{"formula": "Ta1 Ti8", "sg": "I4/mmm", "xc": "EAM (force field)", "bulk modulus [GPa]": 102}
{"formula": "Al3 La1 S6", "sg": "R3", "xc": "GGA-PBEsol", "bulk modulus [GPa]": 75}
{"formula": "Ag1 Ga2 Na1 Se4", "sg": "I-4", "xc": "MACE-MPA-0 (machine-learned potential)", "bulk modulus [GPa]": 38}
{"formula": "Al6 Fe1 Ge2", "sg": "P-62m", "xc": "GGA-PBEsol", "bulk modulus [GPa]": 94}